{"formula": "ordered AlAs₀.₅Sb₀.₅", "sg": "R3m", "case": "(101̄0) biaxial strain, ε = +2.4%", "xc": "LAK", "energy relative to the unstrained cell [meV/atom]": 12.34, "mean in-plane stress, positive in tension [GPa]": 2.959}
{"formula": "C", "sg": "Fd3̄m", "case": "+3% biaxial (001) strain at constant perpendicular cell length", "xc": "LDA", "energy relative to the unstrained cell [meV/atom]": 36.50, "mean in-plane stress, positive in tension [GPa]": 33.29}
{"formula": "AgIn intermetallic", "sg": "P4/mmm", "case": "(100) biaxial strain, ε = -0.5%", "xc": "PET-OMat-S (machine-learned potential)", "energy relative to the unstrained cell [meV/atom]": 0.039, "mean in-plane stress, positive in tension [GPa]": -0.069}
{"formula": "cubic ZnS", "case": "uniaxial [111] strain of +0.8%", "xc": "Stillinger-Weber (force field)", "energy relative to the unstrained cell [meV/atom]": 0.251, "uniaxial stress, positive in tension [GPa]": 0.413}
{"formula": "ordered CsBr₀.₅I₀.₅", "sg": "P4/mmm", "case": "(001) biaxial strain, ε = -0.5%", "xc": "MACE-MPA-0 (machine-learned potential)", "energy relative to the unstrained cell [meV/atom]": 0.178, "mean in-plane stress, positive in tension [GPa]": -0.126}
{"formula": "Cs₂LiGaH₄F₂", "sg": "C2/m", "case": "uniaxial [001] strain of -1%", "xc": "GGA-PBEsol", "energy relative to the unstrained cell [meV/atom]": 0.311, "uniaxial stress, positive in tension [GPa]": -0.616}
{"formula": "C15 NbCo₂", "sg": "Fd3̄m", "case": "-2.25% biaxial (110) strain at constant perpendicular cell length", "xc": "PET-MAD-S 1.6 (machine-learned potential)", "energy relative to the unstrained cell [meV/atom]": 20.72, "mean in-plane stress, positive in tension [GPa]": -12.38}
{"formula": "L12 Fe₃Ga", "case": "uniaxial [001] strain of +3%", "xc": "PET-OMat-S (machine-learned potential)", "energy relative to the unstrained cell [meV/atom]": 2.433, "uniaxial stress, positive in tension [GPa]": 2.291}